First-principles data

At the r2SCAN meta-GGA level, silver incorporated on the gold sublattice (Ag(Au)) in AuGa₂Pt in P3̄m1 (1 in 9) shows a density of states within about 0.4 eV of the Fermi level of 0.346 states/eV per atom.

According to SG4, Ge₅Si₄Sn₃ in Pm has a density of states within about 0.4 eV of the Fermi level of 0.101 states/eV per atom.

According to AM05, Pd₂Si₂Zr in I4/mmm has a density of states within about 0.4 eV of the Fermi level of 0.518 states/eV per atom.

At the r2SCAN meta-GGA level, Nb2B3 in Cmcm shows a density of states within about 0.4 eV of the Fermi level of 0.272 states/eV per atom.

According to r2SCAN+D3(BJ), Nb2MoVS8 in P-6m2 has a density of states within about 0.4 eV of the Fermi level of 0.280 states/eV per atom, a spin polarisation near the Fermi level of -36.09 % and a largest spin moment on one atom of 1.003 μB.

According to r2SCAN meta-GGA, manganese incorporated on the platinum sublattice (Mn(Pt)) in CuPtTaZn in F4̄3m (1 in 8) has a density of states within about 0.4 eV of the Fermi level of 0.478 states/eV per atom.

According to r2SCAN meta-GGA, vanadium incorporated on the scandium sublattice in discandium carbide in P3̄m1 (1 in 18) has a density of states within about 0.4 eV of the Fermi level of 0.820 states/eV per atom.

According to r2SCAN meta-GGA, neutral interstitial barium (Baᵢ) in BaInIrZn in R3m (32-atom cell) has a density of states within about 0.4 eV of the Fermi level of 0.564 states/eV per atom.

According to HSE06 hybrid DFT, Ti2Al2Hf2C5 in R-3m (remark: doubtful: the average over energy may be far from the value at the Fermi level itself, and can even change the other way) has a density of states within about 0.4 eV of the Fermi level of 0.203 states/eV per atom.

At the r2SCAN meta-GGA level, substitutional yttrium (Y(Np)) (site 2 of 2) in neptunium in P4/nmm (1 in 32) shows a density of states within about 0.4 eV of the Fermi level of 2.338 states/eV per atom.

According to r2SCAN meta-GGA, Sn substituting for In (site 2 of 6) in In6GaN2As5 in Cm (1 in 18) has a density of states within about 0.4 eV of the Fermi level of 0.081 states/eV per atom.

At the DFT (PBEsol) level, ScZn2Ga in P4/mmm shows a density of states within about 0.4 eV of the Fermi level of 0.546 states/eV per atom.

At the r2SCAN+SOC level, a neutral lanthanum vacancy (V(La)) (5-fold site) in La₃Pt₂ in R3̄ (30-atom cell) (remark: doubtful: a label or description may not fit the structure that was computed) shows a density of states within about 0.4 eV of the Fermi level of 0.847 states/eV per atom.

According to r2SCAN+D3(BJ)-ATM, aluminum incorporated on the zinc sublattice (Al(Zn)) in SnSrZn in P6₃/mmc (1 in 8) has a density of states within about 0.4 eV of the Fermi level of 0.312 states/eV per atom.

At the HISS level, a neutral O interstitial in Nb6SnS8 in P-3 (30-atom cell) shows a density of states within about 0.4 eV of the Fermi level of 0.105 states/eV per atom.

According to AM05, Ag substituting for Zn in LaPt2Zn2 in P2/m (1 in 12) has a density of states within about 0.4 eV of the Fermi level of 0.471 states/eV per atom.

At the r2SCAN meta-GGA level, AgCuZr in P6̄m2 shows a density of states within about 0.4 eV of the Fermi level of 0.625 states/eV per atom.

According to r2SCAN meta-GGA, a neutral Ga vacancy (site 1 of 3) in Co6Ga5Ge in Cmmm (36-atom cell) (remark: doubtful) has a density of states within about 0.4 eV of the Fermi level of 0.461 states/eV per atom, a spin polarisation near the Fermi level of 16.94 %, a net spin moment of the cell of 5.661 μB and a largest spin moment on one atom of 0.960 μB.

According to HSE06 hybrid DFT, iridium incorporated on the chromium sublattice (Ir(Cr)) in rocksalt chromium(III) nitride (1 in 16) (remark: not the ground state) has a density of states within about 0.4 eV of the Fermi level of 0.028 states/eV per atom, a spin polarisation near the Fermi level of 99.33 %, a net spin moment of the cell of 45 μB and a largest spin moment on one atom of 2.672 μB.

At the DFT (PBEsol) level, a neutral Zn-on-La antisite in Mg8LaZn4 in I4/mmm (52-atom cell) shows a density of states within about 0.4 eV of the Fermi level of 0.392 states/eV per atom.

At the HSE06 hybrid DFT level, hafnium incorporated on the molybdenum sublattice (Hf(Mo)) in Mo₂NbSi₆ in C222 (1 in 8) (remark: doubtful: the average over energy may be far from the value at the Fermi level itself, and can even change the other way) shows a density of states within about 0.4 eV of the Fermi level of 0.224 states/eV per atom.

According to r2SCAN+rVV10, AlCoSi in P2₁/m (remark: doubtful: the average over energy may be far from the value at the Fermi level itself, and can even change the other way) has a density of states within about 0.4 eV of the Fermi level of 0.424 states/eV per atom.

At the DFT (PBEsol) level, a neutral Zn interstitial in ZnNi2Se4 in I41/amd (28-atom cell) (remark: doubtful: a label or description may not fit the structure that was computed) shows a density of states within about 0.4 eV of the Fermi level of 0.600 states/eV per atom.

At the rev-vdW-DF2 level, aluminum incorporated on the molybdenum sublattice (Al(Mo)) in gamma-molybdenum monocarbide in P6̄m2 (1 in 18) shows a density of states within about 0.4 eV of the Fermi level of 0.327 states/eV per atom.

According to DFT (PBEsol), a neutral nickel vacancy (V(Ni)) (12-fold site) in Ni₁₂P₅ in P1̄ (34-atom cell) has a density of states within about 0.4 eV of the Fermi level of 0.548 states/eV per atom.

At the optB88-vdW level, Ca2PdAl3 in R-3m shows a density of states within about 0.4 eV of the Fermi level of 0.491 states/eV per atom.

At the r2SCAN+SOC level, Al₂GaInSb₄ in P4̄2m shows a density of states within about 0.4 eV of the Fermi level of 0.367 states/eV per atom.

At the r2SCAN+SOC level, RhRu₅ in R32 shows a density of states within about 0.4 eV of the Fermi level of 0.847 states/eV per atom.

At the AM05 level, tantalum incorporated on the scandium sublattice (Ta(Sc)) in Mg₂PdSc in Cmcm (1 in 6) shows a density of states within about 0.4 eV of the Fermi level of 0.680 states/eV per atom.

According to r2SCAN meta-GGA, a neutral zinc antisite on the germanium site (Zn(Ge)) (4-fold site) in Ba₂Ga₄Ge₃Zn in P4̄m2 (30-atom cell) has a density of states within about 0.4 eV of the Fermi level of 0.276 states/eV per atom.

At the HSE06 hybrid DFT level, boron incorporated on the oxygen sublattice (B(O)) (5-fold site) in Ca₅Ir₃O₁₂ in P6̄2m (1 in 24) (remark: doubtful: the average over energy may be far from the value at the Fermi level itself, and can even change the other way) shows a density of states within about 0.4 eV of the Fermi level of 0.229 states/eV per atom.

According to DFT (PBEsol), aluminum incorporated on the zinc sublattice (Al(Zn)) (site 1 of 2) in Ca₂Zn₃ in Immm (4.76% Al) has a density of states within about 0.4 eV of the Fermi level of 0.553 states/eV per atom.